monoclinic CoS2O8 (space group C2/m, #12)
functional: r2SCAN+U+rVV10
mean Co Bader volume: 7.2 Å3
mean S Bader volume: 3.7 Å3
mean O Bader volume: 14.8 Å3

rhombohedral Al4AuNi2Co (space group R-3m, #166)
functional: r²SCAN
mean Co Bader volume: 18.7 Å3
mean Ni Bader volume: 17.0 Å3
mean Au Bader volume: 25.8 Å3
mean Al Bader volume: 6.0 Å3

rhombohedral TlRb2CsCl6 (space group R-3, #148)
functional: r2SCAN+rVV10
mean Cs Bader volume: 37.7 Å3
mean Rb Bader volume: 29.1 Å3
mean Tl Bader volume: 17.5 Å3
mean Cl Bader volume: 35.4 Å3

orthorhombic RuMo2B2 (space group Pnnm, #58)
functional: r²SCAN
mean Mo Bader volume: 12.3 Å3
mean Ru Bader volume: 14.9 Å3
mean B Bader volume: 7.7 Å3

monoclinic NiBe2Yb2Si2O10 (space group P2_1/c, #14)
functional: r2SCAN+U
mean Yb Bader volume: 12.2 Å3
mean Be Bader volume: 1.3 Å3
mean Ni Bader volume: 9.2 Å3
mean Si Bader volume: 2.7 Å3
mean O Bader volume: 12.9 Å3

monoclinic Cs5Sb2Br12 (space group C2/m, #12)
functional: r2SCAN+rVV10
mean Cs Bader volume: 38.4 Å3
mean Sb Bader volume: 19.0 Å3
mean Br Bader volume: 39.5 Å3

tetragonal RhNiV2 (space group P4/mmm, #123)
functional: r²SCAN
mean V Bader volume: 10.0 Å3
mean Ni Bader volume: 12.8 Å3
mean Rh Bader volume: 17.1 Å3

Rb2LiAgF6 (space group Fm-3m)
functional: r²SCAN
mean Rb Bader volume: 22.4 Å3
mean Li Bader volume: 3.2 Å3
mean Ag Bader volume: 12.1 Å3
mean F Bader volume: 14.1 Å3

tetragonal AuCsBr2Cl (space group I4/mmm, #139)
functional: r2SCAN+rVV10
mean Cs Bader volume: 39.0 Å3
mean Au Bader volume: 20.9 Å3
mean Br Bader volume: 34.2 Å3
mean Cl Bader volume: 31.1 Å3

tetragonal ZnNbTi6 (space group P4/mmm, #123)
functional: r²SCAN
mean Ti Bader volume: 14.4 Å3
mean Nb Bader volume: 27.0 Å3
mean Zn Bader volume: 22.1 Å3

trigonal PuMnRbCl6 (space group P-31c, #163)
functional: r2SCAN+U
mean Rb Bader volume: 29.6 Å3
mean Mn Bader volume: 11.5 Å3
mean Pu Bader volume: 20.7 Å3
mean Cl Bader volume: 34.6 Å3

tetragonal AgIrBa2N (space group P4/mmm, #123)
functional: r2SCAN+rVV10
mean Ba Bader volume: 26.1 Å3
mean Ir Bader volume: 27.9 Å3
mean Ag Bader volume: 32.3 Å3
mean N Bader volume: 12.2 Å3